DFT results

Formula	System	Theory	Remark	Core-level Ru 3d5/2 binding energy (from the Fermi level, calibrated to one measured line) [eV]	Core-level Ru 3d5/2 binding-energy shift (relative to the substrate's own line) [eV]
bare Ru(0001) surface	surface Ru atom (bonded to 9 Ru, and to Ru of the adsorbate; level with the adsorbate-free surface's top heavy atom; one of 3 alike) beside the adsorbed product of the step Ru(EtCp)2 → Ru(EtCp)* + EtCp*, adsorption density 0.99 nm⁻²	PBEsol ΔSCF on r2SCAN+rVV10 geometries	its lab check passed, but had no case like this; the product may have lower forms	279.83	-0.16